DFT results

Calculations on a NiZrSi2(010) slab in #31 (film thickness 11.3 Å) with revPBE yield a work function of 3.11 eV. Calculations on an Al4CuRh(100) slab in #97 (film thickness 12.1 Å) with r²SCAN yield a work function of 4.32 eV. With vdW-DF-C09, we obtain for a NiAs-type PtSb(10-10) slab in #194 (film thickness 14.6 Å) a work function of 4.57 eV. With LDA, we obtain for a sheet of Zn2PBr in P3m1 (4 layers) a work function of 4.31 eV. With r²SCAN, we obtain for an Al4CuAu(110) slab in #67 (film thickness 8.8 Å) a work function of 4.44 eV. With PBEsol, we obtain for a PtTiSi(010) slab in #62 (film thickness 3.8 Å) a work function of 4.33 eV. Calculations on a PdPtGe2(010) slab in #26 (film thickness 6.1 Å) with PBEsol yield a work function of 4.92 eV. Calculations on a (10-10) film of Ru (about 7 Å thick) with PBE yield a work function of 4.80 eV.